Q: What does vdW-DF-cx give for Ge at the Ga position (Ge_Ga) (site 4 of 9) in Ga₉Ir₂ (space group Pc, #7) (1 out of 36)?
A: The density of states within about 0.4 eV of the Fermi level is 0.230 states/eV per atom.

Q: What does hybrid DFT (HSE06) give for Mg3Y2Cu (space group R-3m)?
A: The density of states within about 0.4 eV of the Fermi level is 0.676 states/eV per atom.

Q: What does hybrid DFT (HSE06) give for a neutral V-on-Ta antisite in TaNb4VN6 (space group R3) (48-atom cell)?
A: The density of states within about 0.4 eV of the Fermi level is 0.155 states/eV per atom.

Task: estimate the DFT-LDA result for Fe₂NbZrAsP (space group Pmn2₁, #31).
Answer: density of states within about 0.4 eV of the Fermi level 0.719 states/eV per atom

Task: estimate the r²SCAN+rVV10 result for Cu₃Sr (space group R3̄m, #166).
Answer: density of states within about 0.4 eV of the Fermi level 0.377 states/eV per atom

Task: estimate the DFT (r2SCAN) result for a neutral O vacancy (V_O) (next to 1 Sn) in SnLa₆O₁₂ (space group R3̄, #148) (38-site supercell).
Answer: density of states within about 0.4 eV of the Fermi level 0.858 states/eV per atom

Task: estimate the vdW-DF2 result for CrNb₃ (space group C2/m, #12).
Answer: density of states within about 0.4 eV of the Fermi level 1.220 states/eV per atom

Task: estimate the r²SCAN+rVV10 result for Y substituting for Pd in Pd2In3 (space group P-3m1) (8.33% Y).
Answer: density of states within about 0.4 eV of the Fermi level 0.304 states/eV per atom